Calculated properties

[MACE-MPA-0 (machine-learned potential)] HgCu₂GeS₃Se(010) slab [Cm, No. 8], 3.9 Å thick film: surface energy = 0.34 J/m²
[PBEsol] RuSrSi₃(100) slab [I4mm, No. 107], 4.2 Å thick film: surface energy = 1.24 J/m²